{"formula": "AgCd2AlTe4", "sg": "I-42m", "xc": "r2SCAN with spin-orbit coupling", "band gap with spin-orbit coupling in r2SCAN [eV]": 1.24}
{"formula": "NbTe4", "sg": "P4/mcc", "xc": "r2SCAN+rVV10", "formation energy [eV/atom]": -0.37}